Computed values

## orthorhombic F$_3$Y [Pnma], Hf$_{\mathrm{Y}}$
r2SCAN with HSE06 band edges results
unpaired electrons (charge +1): 0.00
unpaired electrons (charge 0): 1
unpaired electrons (charge -1): 0.00
unpaired electrons (charge -2): 1
unpaired electrons (charge -3): 0.00

## rhombohedral LaOF [R-3m], N on O's site
r2SCAN with HSE06 band edges results
unpaired electrons (charge +3): 2
unpaired electrons (charge +2): 1
unpaired electrons (charge +1): 0.00
unpaired electrons (charge 0): 1
unpaired electrons (charge -1): 0.00

## Li$_8$N$_2$Te [I4$_1$md], Te$_{\mathrm{i}}$
r2SCAN with HSE06 band edges results
remark: further charges may be stable
unpaired electrons (charge 0): 0.00
unpaired electrons (charge -1): 1
unpaired electrons (charge -2): 0.00

## Cd$_2$Na$_{14}$O$_9$ [P$\bar{3}$], Na$_{\mathrm{Cd}}$
r2SCAN with HSE06 band edges results
remark: further charges may be stable
unpaired electrons (charge 0): 1
unpaired electrons (charge -1): 0.00

## RbZn4(BO3)3 [P2/c], Be on B's site, site 2f at 0.5 0.65 0.25
r2SCAN with HSE06 band edges results
remark: further charges may be stable
unpaired electrons (charge 0): 1
unpaired electrons (charge -1): 0.00

## CaCrO$_4$ [I4$_1$/amd], H$_{\mathrm{i}}$
r2SCAN with HSE06 band edges results
unpaired electrons (charge +1): 0.00
unpaired electrons (charge 0): 1

## ferroelectric LiNbO$_3$, B$_{\mathrm{Li}}$
r2SCAN with HSE06 band edges results
remark: further charges may be stable
unpaired electrons (charge +2): 0.00
unpaired electrons (charge +1): 1

## RhTe6I3 [R-3c], Te vacancy
r2SCAN+rVV10 with HSE06 band edges results
remark: further charges may be stable
unpaired electrons (charge +2): 0.00
unpaired electrons (charge +1): 1
unpaired electrons (charge 0): 0.00
unpaired electrons (charge -2): 0.00

## F$_2$O$_3$Sr$_2$Ti [P4/nmm], V$_{\mathrm{Sr}}$, site 2c at 0.25 0.25 0.4
r2SCAN with HSE06 band edges results
remark: further charges may be stable
unpaired electrons (charge -1): 1
unpaired electrons (charge -2): 0.00

## SrBiO2Br [Cmcm], Sr on Bi's site
r2SCAN with HSE06 band edges results
remark: further charges may be stable
unpaired electrons (charge 0): 1
unpaired electrons (charge -1): 0.00

## La$_4$O$_{12}$Zr$_3$ [P1], La$_{\mathrm{i}}$
r2SCAN with HSE06 band edges results
unpaired electrons (charge +3): 0.00
unpaired electrons (charge +2): 1
unpaired electrons (charge +1): 0.00
unpaired electrons (charge -1): 2
unpaired electrons (charge -2): 1
unpaired electrons (charge -3): 0.00

## orthorhombic LaO$_3$Sc [Pnma], La$_{\mathrm{Sc}}$
r2SCAN with HSE06 band edges results
unpaired electrons (charge +1): 1
unpaired electrons (charge 0): 0.00

## spinel O$_4$Rh$_2$Zn, Al$_{\mathrm{Zn}}$
r2SCAN with HSE06 band edges results
remark: further charges may be stable
unpaired electrons (charge +1): 0.00
unpaired electrons (charge 0): 1

## As$_3$Ga$_4$Sb [P$\bar{4}$3m], As$_{\mathrm{i}}$
r2SCAN+rVV10 with HSE06 band edges results
unpaired electrons (charge +1): 0.00
unpaired electrons (charge 0): 1
unpaired electrons (charge -1): 0.00

## ilmenite-type CaO$_3$Sn, Ca$_{\mathrm{i}}$
r2SCAN with HSE06 band edges results
unpaired electrons (charge +2): 0.00
unpaired electrons (charge +1): 1
unpaired electrons (charge 0): 0.00

## Cu$_2$MgS$_4$Si [I$\bar{4}$2m], N$_{\mathrm{S}}$
r2SCAN with HSE06 band edges results
remark: further charges may be stable
unpaired electrons (charge 0): 1
unpaired electrons (charge -1): 0.00

## Ba$_2$CaO$_6$W [I4/m], N$_{\mathrm{O}}$, site 4e at 0 0 0.27
r2SCAN with HSE06 band edges results
remark: further charges may be stable
unpaired electrons (charge +3): 0.00
unpaired electrons (charge +2): 1
unpaired electrons (charge +1): 0.00
unpaired electrons (charge -1): 0.00

## CuNdS$_2$ [P2$_1$/c], Mn$_{\mathrm{Cu}}$
r2SCAN with HSE06 band edges results
unpaired electrons (charge +1): 5
unpaired electrons (charge 0): 4

## rhombohedral BaO$_3$Ti, O$_{\mathrm{i}}$
r2SCAN with HSE06 band edges results
remark: further charges may be stable
unpaired electrons (charge +1): 1
unpaired electrons (charge 0): 0.00
unpaired electrons (charge -2): 0.00

## Mg$_2$S$_3$Zn [Cc], Eu$_{\mathrm{Zn}}$
r2SCAN with HSE06 band edges results
unpaired electrons (charge +1): 6
unpaired electrons (charge 0): 7

## AlInO$_4$Zn [Cmcm], Li$_{\mathrm{Zn}}$
r2SCAN with HSE06 band edges results
remark: further charges may be stable
unpaired electrons (charge 0): 1
unpaired electrons (charge -1): 0.00

## Ag$_2$AsCuO$_4$ [P1], V$_{\mathrm{Ag}}$, site 1a at 0.17 0.75 0.53
r2SCAN with HSE06 band edges results
remark: further charges may be stable
unpaired electrons (charge 0): 1
unpaired electrons (charge -1): 0.00

## Ga$_4$O$_8$Ti [C2/m], H$_{\mathrm{i}}$
r2SCAN with HSE06 band edges results
remark: further charges may be stable
unpaired electrons (charge +1): 0.00
unpaired electrons (charge 0): 1

## Ag$_2$MgS$_4$Sn [P$\bar{4}$2m], Sr$_{\mathrm{Ag}}$
r2SCAN with HSE06 band edges results
remark: further charges may be stable
unpaired electrons (charge +1): 0.00
unpaired electrons (charge 0): 1